Compound; Symmetry; System; Method; Result
α-Mo3Bi2O12; -; -; DFT-r2SCAN; "length of lattice vector a 7.712 Å; b-axis lattice constant 11.462 Å; c-axis length 11.944 Å; unit cell parameter beta 114.62 degrees"
RbInS2 (rubidium indium sulfide); No. 15; at the r2SCAN+rVV10 geometry; r2SCAN0; theoretical direct band gap 4.25 eV